Compound; Symmetry; Method; KLi2As–KLi2Sb mixing energy (Pmmn endmembers as reference) [meV/atom]
Li4K2SbAs; Pmm2; PBE0-1/3; 7.756